According to DFT-r2SCAN, Si4CGe3 in Amm2 has a lowest Γ-point phonon frequency excluding acoustic modes (imaginary reported as negative) of 90.96 cm-1.
According to MACE-MPA-0 (machine-learned potential), CaTl$_{2}$I$_{4}$ in No. 12 (2 GPa) has an atomic volume of 39 A^3/atom.
According to vdW-DF3-opt1, ordered YSc$_{0.5}$In$_{0.5}$N$_{2}$ in No. 123 (+1.5% biaxial strain parallel to (001)) has an atomic volume of 14 A^3/atom.
At the DFT-PBEsol level, Cu2InAlSe4 in I-4 shows a lowest Γ-point phonon frequency excluding acoustic modes (imaginary reported as negative) of 57.92 cm-1.